Simulation summary

Calculations on an ordered alloy with La on 1 of 16 Mo sites in Mo (space group Im-3m) (neutral Mo15La cell of symmetry Pm-3m, in tension along [100], other stresses relaxed) with r²SCAN (remark: not checked against measurements; earlier instabilities weren't tested) yield a tensile σ_ideal (first true-stress peak) of 24.0 GPa, an engineering strain corresponding to the ideal tensile strength of 10.5 % and a relative change in ideal tensile strength (ITS) compared with the undoped material of -24.0 %.